Q: What does PBEsol give for cubic sodium tantalate (remark: doubtful)?
A: The me* is 0.39 mₑ.

Task: estimate the PBEsol result for YSc5N6 [P-3m1] (-2.4% biaxial strain in the (0001) plane).
Answer: density of states within about 0.4 eV of the Fermi energy 0.048 states/eV per atom, strain energy per atom 20.87 meV per atom and average in-plane stress (tensile positive) -12.11 GPa